Calculated properties

According to DFT (PBE), Hf2N2S (P63/mmc) has a heat of formation of -1.77 eV/atom.